When trigonal Br₆CdCrTl in P312 is calculated with sX-LDA, the highest spin magnetic moment among all atomic sites is 3.408 Bohr magnetons. When double perovskite barium manganese tungstate is calculated with DFT-r2SCAN (remark: not the ground state), the net magnetic moment μ is 0.50 μB/atom. When tetragonal Al₂InN₄Sc in I4̄m2 is calculated with DFT-PBEsol, the theoretical E_g (direct) is 2.088 eV. When monoclinic AgI₆Ta in C2/m (on the lattice of NaTaI6) is calculated with HSE06+D3, the mean nearest-neighbour (NN) spacing is 2.784 Å and the average Ag-site bond length (6 nearest neighbors) is 3.159 Å. When cubic CrCs₂I₆In in Fm3̄m is calculated with DFT-PBEsol (remark: not the ground state), the theoretical band gap is 0.54 eV. We ran DFT-PBEsol on cubic zirconium(IV) sulfide in Fd3̄m and found that its mean atomic volume is 22.7 Å^3/atom. When triclinic C₄H₂₀Cl₆Ir₂O₆ in P1̄ (+0.8% biaxial strain in the (001) plane) is calculated with HSE06+D3(BJ) (remark: doubtful), the m_h* (harmonic average over directions) is 7.323 m_e. When orthorhombic La₃O₈YZn₂ in Amm2 is calculated with DFT-PBEsol, the median energy of optical excitations is 7.619 eV. When monoclinic C₂TaZr₂ in C2/c is calculated with DFT-PBEsol (remark: without LO-TO splitting), the ω_max(Γ) is 663 cm^-1. We ran MS-PBEl on cubic Be₃PbS₄ in P4̄3m and found that its effective mass of electrons is 0.66 m_e. We ran MACE-MPA-0 (machine-learned potential) on monoclinic CoNiP₂Sr in C2 and found that its bulk modulus B is 73 GPa. When tetragonal Al₅CoRu₅Ti in I4̄m2 is calculated with PET-OMat-S (machine-learned potential), the C44 is 105.5 GPa, the Hill-averaged Poisson ratio is 0.283, the longitudinal sound speed in the polycrystalline material is 6.496 km/s, the transverse elastic wave velocity in the polycrystal is 3.575 km/s and the Debye temperature Θ_D from the average sound velocity is 498.5 K. We ran MS2 on 9R-ZnS in R3m and found that its theoretical band gap is 2.59 eV. When ZnS (β, F-43m) is measured, the band gap is 3.6 eV (0 K). When hexagonal Mg₂O₅Y₂ in P6₃/mmc is calculated with SCAN, the m_h* (harmonic average over directions) is 1.499 m_e. When Rb2SiH6 in Fm-3m is calculated with mTASK, the theoretical band gap is 6.92 eV. When cubic Ca₃IrO₆ in Fm3̄m is calculated with SCAN (remark: doubtful: a missing or small moment may come from starting with too little spin, or none), the net magnetic moment μ is 0.00 μB/atom.